{"formula": "Ti(CH2)Cl3* → TiCl3* + CH2* on the Si-terminated C49-TiSi2(021) surface (a < c < b)", "xc": "harmonic transition-state theory on rev-vdW-DF2", "remark": "this method missed its lab check on barriers; the surface itself rearranges", "common logarithm of the rate constant of the back reaction in s⁻¹ per site, at 300 °C and unit coverages": 6.4}
{"formula": "the reaction MoCp(CO)* → Mo(CO)* + (Cp)* on Mo(110)", "xc": "harmonic transition-state theory on r2SCAN+rVV10//rev-vdW-DF2", "remark": "the same calculation in rev-vdW-DF2 missed its lab check on barriers", "common logarithm of the rate constant of the back reaction in s⁻¹ per site, at 300 °C and unit coverages": 7.1}
{"formula": "H–H bond breaking (H2* → 2 H*) on Ir(111) at an acac precoverage of 3.1 per nm²", "case": "1.61 nm² cell, acac: acetylacetonate", "xc": "harmonic transition-state theory on RPBE//rev-vdW-DF2", "remark": "the layer rearranges into a lower form than its reference; the layer has a lower arrangement that the search missed; the search may have missed a lower arrangement of the layer; no saddle, as the path falls straight to the products", "common logarithm of the rate constant of the back reaction in s⁻¹ per site, at 300 °C and unit coverages": 8.9}
{"formula": "the reaction SiBr3Cl* → SiBr2Cl* + Br* on Si-terminated TaSi2(10-12)", "xc": "harmonic transition-state theory on RPBE//rev-vdW-DF2", "common logarithm of the rate constant of the back reaction in s⁻¹ per site, at 300 °C and unit coverages": 0.4, "log₁₀ of the surface reaction probability per collision from the gas phase at 300 °C": -12.2}
{"formula": "conversion of MoO(NH2)Cl4* and H* to MoO(NH2)Cl3* and HCl* on the mixed Mo–N termination of β-Mo2N(001)", "xc": "harmonic transition-state theory on r2SCAN+rVV10//rev-vdW-DF2", "remark": "the same calculation in rev-vdW-DF2 missed its lab check on barriers; a much lower path may exist; only an estimate, as no saddle converged", "common logarithm of the rate constant of the back reaction in s⁻¹ per site, at 300 °C and unit coverages": -2.7}
{"formula": "CoH(PF3)3* → CoH(PF3)2* + PF3* on Al/Co-terminated CoAl(110)", "xc": "harmonic transition-state theory on r2SCAN+rVV10//rev-vdW-DF2", "remark": "the same calculation in rev-vdW-DF2 missed its lab check on barriers; the energy of spin polarization is rev-vdW-DF2's; a lower path, on which other bonds change too, may exist; the slab's lower magnetic state isn't used; a reactant or product has no intact minimum", "common logarithm of the rate constant of the back reaction in s⁻¹ per site, at 300 °C and unit coverages": 0.7}
{"formula": "fragmentation of adsorbed Co(CO)2(NO) into Co(CO)2 and NO adspecies on Si-terminated CoSi2(111)", "xc": "harmonic transition-state theory on r2SCAN+rVV10//rev-vdW-DF2", "remark": "the same calculation in rev-vdW-DF2 missed its lab check on barriers; only an estimate, as no saddle converged; a reactant or product has no intact minimum", "common logarithm of the rate constant of the back reaction in s⁻¹ per site, at 300 °C and unit coverages": 3.7}
{"formula": "the reaction H2* → 2 H* on Al-terminated θ-CuAl2(001) precovered with 15.7 Al per nm²", "case": "1.46 nm² cell", "xc": "harmonic transition-state theory on rev-vdW-DF2", "remark": "this method missed its lab check on clean surfaces' barriers; the surface itself rearranges", "common logarithm of the rate constant of the back reaction in s⁻¹ per site, at 300 °C and unit coverages": 6.0, "log₁₀ of the surface reaction probability per collision from the gas phase at 300 °C": -6.9}
{"formula": "fragmentation of adsorbed SiI2CH3 into CH3 and SiI2 adspecies on Si-terminated NbSi2(10-12)", "xc": "harmonic transition-state theory on rev-vdW-DF2", "remark": "this method missed its lab check on barriers; the surface itself rearranges", "common logarithm of the rate constant of the back reaction in s⁻¹ per site, at 300 °C and unit coverages": 2.2}
{"formula": "the reaction Zn(iPr-amd)(C2H5)* → Zn(C2H5)* + iPr-amd* on Cu(111)", "case": "iPr-amd: N,N'-diisopropylacetamidinate", "xc": "harmonic transition-state theory on RPBE//rev-vdW-DF2", "common logarithm of the rate constant of the back reaction in s⁻¹ per site, at 300 °C and unit coverages": 6.7, "log₁₀ of the surface reaction probability per collision from the gas phase at 300 °C": -15.7}
{"formula": "the reaction CH3O* → CH3* + O* on Si/Ti-terminated Ti5Si3(0001)", "xc": "harmonic transition-state theory on optB88-vdW//rev-vdW-DF2", "remark": "the same calculation in rev-vdW-DF2 missed its lab check on barriers; the program warned about an electronic state; an adsorbed atom has sunk below the surface", "common logarithm of the rate constant of the back reaction in s⁻¹ per site, at 300 °C and unit coverages": -18.3}
{"formula": "decomposition CH3CH2CH* → CH3CH2C* + H* over Si-terminated PtSi(011), indexed with b < a < c", "xc": "harmonic transition-state theory on rev-vdW-DF2", "remark": "this method missed its lab check on barriers; the surface itself rearranges", "common logarithm of the rate constant of the back reaction in s⁻¹ per site, at 300 °C and unit coverages": 3.0}
{"formula": "decomposition of chemisorbed or physisorbed AlH(CH3)2 to surface-bound Al(CH3)2 and H on Al/Rh-terminated RhAl(110)", "xc": "harmonic transition-state theory on r2SCAN+rVV10//rev-vdW-DF2", "remark": "the same calculation in rev-vdW-DF2 missed its lab check on barriers", "common logarithm of the rate constant of the back reaction in s⁻¹ per site, at 300 °C and unit coverages": 13.0, "log₁₀ of the surface reaction probability per collision from the gas phase at 300 °C": 0.0}
{"formula": "decomposition of surface-bound CH2CH2I to surface-bound C2H4 and iodine adatom on Ru(0001)", "xc": "harmonic transition-state theory on RPBE//rev-vdW-DF2", "remark": "no saddle, as the path falls straight to the products; a reactant or product has no intact minimum", "common logarithm of the rate constant of the back reaction in s⁻¹ per site, at 300 °C and unit coverages": -3.3}
{"formula": "dissociation of adsorbed B2 into 2 B adatoms on the Al-terminated Al3Ti(110) surface", "xc": "harmonic transition-state theory on RPBE//rev-vdW-DF2", "remark": "the surface itself rearranges; the saddle has no imaginary mode on a rigid slab; a lower path, on which other bonds change too, may exist", "common logarithm of the rate constant of the back reaction in s⁻¹ per site, at 300 °C and unit coverages": 11.2}
{"formula": "reaction Rh(cyclo[CH2CHCHCHCHCH])(MeCp)* → Rh(MeCp)* + cyclo[CH2CHCHCHCHCH]* on Rh(211)", "xc": "harmonic transition-state theory on optB88-vdW//rev-vdW-DF2", "remark": "the same calculation in rev-vdW-DF2 missed its lab check on barriers", "common logarithm of the rate constant of the back reaction in s⁻¹ per site, at 300 °C and unit coverages": 6.6}